DFT results

Compound; Case; Method; Remark; Formation energy with the Fermi level at midgap [eV]; Preferred defect charge q with the electron chemical potential at mid-gap [e]; Formation energy E_f of the defect with charge +3 for a Fermi level at the top of the valence band [eV]; Formation energy E_f of the defect with charge +2 for a Fermi level at the top of the valence band [eV]; Formation energy E_f of the defect with charge +1 for a Fermi level at the top of the valence band [eV]; Formation energy E_f of the defect with charge -1 for a Fermi level at the top of the valence band [eV]
fluorite ceric oxide; Ga substitutional on Ce (GaCe), with the pure elements as reservoirs; HSE06; "a hybrid suits this metal reservoir poorly; not checked against measurements"; 8.63; -1; 4.90; 5.80; 7.06; 10.45